Simulation summary

r2SCAN+rVV10 predicts that the reaction Ti(NMe2)4 → Ti(NMe2)3* + NMe2* (dissociative adsorption) on bare Cu(110) surface (cell cross-section 1.08 nm² parallel to the surface) (remark: a structure isn't fully relaxed; crowded by its periodic images) has a Bader charge of the reacting Cu atom at the transition state of 0.10 e, a Bader charge of the reacting Ti atom at the transition state of 1.86 e and a Bader charge of the reacting N atom at the transition state of -1.16 e.